{"formula": "V3Mn4Ge", "sg": "Pmmm, no. 47", "xc": "DFT-r2SCAN", "mean interband ε2 from 800 to 2500 nm": 26}
{"formula": "Sc2PtAu", "sg": "Pmc21, no. 26", "xc": "DFT-r2SCAN", "mean interband ε2 from 800 to 2500 nm": 36}
{"formula": "NbRuPtGa", "sg": "I-4m2", "xc": "DFT-r2SCAN", "mean interband ε2 from 800 to 2500 nm": 40}
{"formula": "MoRu", "sg": "Cmmm, no. 65", "xc": "DFT-r2SCAN", "mean interband ε2 from 800 to 2500 nm": 46}
{"formula": "ScTiSnN", "sg": "P63mc, no. 186", "xc": "DFT-r2SCAN", "mean interband ε2 from 800 to 2500 nm": 25}
{"formula": "Pd2CuAg", "sg": "P4/mmm, no. 123", "xc": "DFT-r2SCAN", "mean interband ε2 from 800 to 2500 nm": 21}
{"formula": "Ir2HfSn", "sg": "P63/mmc", "xc": "DFT-r2SCAN", "mean interband ε2 from 800 to 2500 nm": 25}
{"formula": "CaCu4Zn8", "sg": "I4/mmm", "xc": "DFT-r2SCAN", "mean interband ε2 from 800 to 2500 nm": 57}
{"formula": "Zr2In5", "sg": "P4/mbm", "xc": "DFT-r2SCAN", "mean interband ε2 from 800 to 2500 nm": 37}
{"formula": "Y5Ru2Rh", "sg": "I4/mcm, no. 140", "xc": "DFT-r2SCAN", "mean interband ε2 from 800 to 2500 nm": 42}
{"formula": "LaIrGa", "sg": "P-62m", "xc": "DFT-r2SCAN", "mean interband ε2 from 800 to 2500 nm": 39}
{"formula": "La3AgAl2", "sg": "P4/mmm", "xc": "DFT-r2SCAN", "mean interband ε2 from 800 to 2500 nm": 34}
{"formula": "Pd6Zn5", "sg": "Immm", "xc": "DFT-r2SCAN", "mean interband ε2 from 800 to 2500 nm": 34}
{"formula": "PdCuAg", "sg": "Cmcm, no. 63", "xc": "DFT-r2SCAN", "mean interband ε2 from 800 to 2500 nm": 22}
{"formula": "Sc2MgGa3", "sg": "Fmmm, no. 69", "xc": "DFT-r2SCAN", "mean interband ε2 from 800 to 2500 nm": 32}
{"formula": "NbCuZnAl", "sg": "Pmmm, no. 47", "xc": "DFT-r2SCAN", "mean interband ε2 from 800 to 2500 nm": 21}
{"formula": "Sc3VO", "sg": "P4/mmm, no. 123", "xc": "DFT-r2SCAN", "mean interband ε2 from 800 to 2500 nm": 21}
{"formula": "Hf3Zr", "sg": "P63/mmc, no. 194", "xc": "DFT-r2SCAN", "mean interband ε2 from 800 to 2500 nm": 33}
{"formula": "LaNiCuSn2", "sg": "P4/nmm", "xc": "DFT-r2SCAN", "mean interband ε2 from 800 to 2500 nm": 22}
{"formula": "Ba2Mg4InGe3", "sg": "P-4m2, no. 115", "xc": "DFT-r2SCAN", "mean interband ε2 from 800 to 2500 nm": 12}
{"formula": "SrPdAs", "sg": "I41md, no. 109", "xc": "DFT-r2SCAN", "mean interband ε2 from 800 to 2500 nm": 13}
{"formula": "Y2Sc2Si2O", "sg": "I4/mmm, no. 139", "xc": "DFT-r2SCAN", "mean interband ε2 from 800 to 2500 nm": 19}
{"formula": "TlCuTeSe3", "sg": "Cmcm, no. 63", "xc": "r²SCAN+rVV10", "mean interband ε2 from 800 to 2500 nm": 15}
{"formula": "Hf4C2PS", "sg": "P-6m2, no. 187", "xc": "DFT-r2SCAN", "mean interband ε2 from 800 to 2500 nm": 18}
{"formula": "YWN2", "sg": "Pnma, no. 62", "xc": "DFT-r2SCAN", "mean interband ε2 from 800 to 2500 nm": 11}
{"formula": "LaYNi2B2N2", "sg": "P4mm", "xc": "DFT-r2SCAN", "mean interband ε2 from 800 to 2500 nm": 15}
{"formula": "CoPt2", "sg": "I4/mmm, no. 139", "xc": "DFT-r2SCAN", "mean interband ε2 from 800 to 2500 nm": 54}
{"formula": "Y6Ru5Ag", "sg": "Immm", "xc": "DFT-r2SCAN", "mean interband ε2 from 800 to 2500 nm": 30}
{"formula": "Sc3CoAl5", "sg": "Amm2, no. 38", "xc": "DFT-r2SCAN", "mean interband ε2 from 800 to 2500 nm": 32}
{"formula": "Ti2NiRh2", "sg": "Cmc21, no. 36", "xc": "DFT-r2SCAN", "mean interband ε2 from 800 to 2500 nm": 50}
{"formula": "WPd9Zn2", "sg": "P4/mmm, no. 123", "xc": "DFT-r2SCAN", "mean interband ε2 from 800 to 2500 nm": 50}
{"formula": "Nb4SnB2As", "sg": "P-6m2, no. 187", "xc": "DFT-r2SCAN", "mean interband ε2 from 800 to 2500 nm": 28}